Calculated properties

vdW-DF-cx gives antifluorite Mg2Pb a single-crystal elastic constant C33 of 67.2 GPa, a single-crystal elastic constant C44 of 29.3 GPa and a single-crystal elastic constant C66 of 29.3 GPa. In experiments on Mg2Pb (Fm-3m), the C44 is 30.9 GPa. vdW-DF3-opt2 gives Mg10Si3O14(OH)4 (Pnn2) a single-crystal elastic constant C33 of 273 GPa, a single-crystal elastic constant C44 of 87.2 GPa and a single-crystal elastic constant C66 of 86.6 GPa. r²SCANh gives B1 LiBr a single-crystal elastic constant C33 of 47.4 GPa, a single-crystal elastic constant C44 of 21.3 GPa and a single-crystal elastic constant C66 of 21.3 GPa. As measured, LiBr (Fm-3m) has a C44 of 19.3 GPa (NaCl structure, single crystal, 298 K, adiabatic, ultrasonic). LAK predicts that AlSb (aluminum antimonide) has a single-crystal elastic constant C33 of 84.3 GPa, a single-crystal elastic constant C44 of 42.2 GPa and a single-crystal elastic constant C66 of 42.2 GPa. As measured, it has a C44 of 41.6 GPa (300 K). PBE+U gives LaNiO2 (lanthanum nickel oxide) (P4/mmm) a single-crystal elastic constant C33 of 237 GPa, a single-crystal elastic constant C44 of 24.4 GPa and a single-crystal elastic constant C66 of 88.0 GPa. optB88-vdW gives CaGeO3 perovskite (Pnma) a single-crystal elastic constant C33 of 300 GPa, a single-crystal elastic constant C44 of 114 GPa and a single-crystal elastic constant C66 of 133 GPa. OFR2 gives Ti2AlN MAX phase a single-crystal elastic constant C33 of 309 GPa, a single-crystal elastic constant C44 of 136 GPa and a single-crystal elastic constant C66 of 131 GPa. LAK gives MgCr2O4 (Cmcm) a single-crystal elastic constant C33 of 381 GPa, a single-crystal elastic constant C44 of 136 GPa and a single-crystal elastic constant C66 of 103 GPa.